Formula	Space group	Case	Method	Result
Sn₂PtSe₆	P3̄1m	+0.75% biaxial strain in the (0001) plane	rev-vdW-DF2	lowest optical phonon at the zone centre (negative if imaginary) 50.66 cm⁻¹
HfIrCu₄	F4̄3m	-	PBEsol	resistivity at 300 K 32.5 μΩ cm
ordered In₀.₅Al₀.₅P₀.₇₅As₀.₂₅	R3m	-1.5% biaxial strain in the (0001) plane	PET-OMAD-S (machine-learned potential)	energy relative to the unstrained cell 4.821 meV/atom; mean in-plane stress, positive in tension -2.222 GPa
ordered SrZn₀.₅Cd₁.₅AlSi	C2	-	r2SCAN+D3(BJ)	volume 21.9 Å³/atom